Calculated properties

Q: What does DFT-r2SCAN give for Ga3BN3P (space group P3m1)?
A: The atomic volume is 11.6 A^3/atom.

Task: estimate the HISS result for TaW5 (space group Cmmm) (-1.2% uniaxial strain along [001]).
Answer: atomic volume 15.9 A^3/atom

Task: estimate the SevenNet-l3i5 (machine-learned potential) result for tetragonal RuCaBa2Se6 (space group I4/m).
Answer: atomic volume 28.4 A^3/atom

Task: estimate the PET-OMat-S (machine-learned potential) result for hexagonal Cu2Ni3La (space group P6/mmm).
Answer: atomic volume 14.7 A^3/atom

Task: estimate the PBEsol+U result for SrVNO2 (space group P4mm).
Answer: atomic volume 12.3 A^3/atom

Q: What does r²SCAN+rVV10 give for tetragonal PtHfSrAs2 (space group I-4m2)?
A: The atomic volume is 22.4 A^3/atom.

Q: What does MACE-MPA-0+D3(BJ) (machine-learned potential) give for monoclinic Zn3HgBeS3Te2 (space group Cm)?
A: The atomic volume is 22.4 A^3/atom.

Q: What does DFT-PBEsol give for InNbS4 (space group P2/c)?
A: The atomic volume is 20.9 A^3/atom.

Q: What does DFT-PBEsol give for tetragonal PbCuAgSiTe4 (space group I-4)?
A: The atomic volume is 30.6 A^3/atom.

Q: What does MACE-MPA-0 (machine-learned potential) give for tetragonal SnGeSeTe (space group P4mm) (at 4.5 GPa)?
A: The atomic volume is 25.8 A^3/atom.

Q: What does DFT-PBEsol give for orthorhombic Pd2Mo (space group Immm)?
A: The atomic volume is 14.5 A^3/atom.

Task: estimate the PET-OMat-S (machine-learned potential) result for orthorhombic MgGe2S2Se (space group Immm).
Answer: atomic volume 20.4 A^3/atom

Q: What does DFT-HSE06 give for trigonal CoCs2S2F (space group P-3m1)?
A: The atomic volume is 22.1 A^3/atom.

Q: What does rMS-RPBEl give for L12 Ru3Nb (-2.4% equibiaxial strain in (111))?
A: The atomic volume is 14.0 A^3/atom.

Task: estimate the SG4 result for NiAs-type BaO (space group P63/mmc) (+2.4% uniaxial strain along [1-100]).
Answer: atomic volume 20.0 A^3/atom

Q: What does DFT (LDA) give for tetragonal Ca4AsSeSCl (space group I-4m2)?
A: The atomic volume is 23.7 A^3/atom.